Within DFT-HSE06, the Si–vacancy complex (Si_N–V_N) in β-trisilicon tetranitride (No. 176) (charge -3, spin 1/2, on the N site with 3 Si at a mean 1.74 Å and the N site with 3 Si at a mean 1.74 Å, about C1 symmetry, nucleus: N with 3 Si at 1.71 to 1.86 Å, 1.86 Å from the atom with the most spin) is found to have an isotropic part of the nitrogen-14 hyperfine tensor of 51.8 MHz, a nitrogen-14 anisotropic hyperfine parameter (A∥ − a)/2 of 2.40 MHz, a ¹⁴N nuclear quadrupole coupling constant of -2.18 MHz, an asymmetry parameter η of 0.23, an integrated spin magnetization in the atom's Voronoi volume of 0.072 electrons and a local s-channel spin population (PAW-sphere projection) of 0.016 electrons. A vacancy of Al next to a vacancy of N in wurtzite AlN (P63mc) (charge -1, spin 1/2, about Cs symmetry, nucleus: N with 4 Al at 1.85 to 1.91 Å, 1.85 Å from the atom with the most spin, mean of 2 alike, the higher in isotropic coupling's size of 2 such) was studied in DD-PBE0 on HSE06 geometries, where its isotropic part of the nitrogen-14 hyperfine tensor equals 7.39 MHz, its nitrogen-14 anisotropic hyperfine parameter (A∥ − a)/2 equals 1.78 MHz, its ¹⁴N nuclear quadrupole coupling constant equals 0.33 MHz and its integrated spin magnetization in the atom's Voronoi volume equals 0.036 electrons. Within DD-PBE0 on HSE06 geometries, Ga-site Na (Na_Ga) in wurtzite gallium(III) nitride (charge -1, spin 1/2, about Cs symmetry, nucleus: N with 3 Ga at 1.94 to 1.95 Å and 1 Na at 2.26 Å, with the most spin) is found to have an isotropic part of the nitrogen-14 hyperfine tensor of 24.3 MHz, a nitrogen-14 anisotropic hyperfine parameter (A∥ − a)/2 of 35.5 MHz, a ¹⁴N nuclear quadrupole coupling constant of 3.79 MHz and an integrated spin magnetization in the atom's Voronoi volume of 0.750 electrons.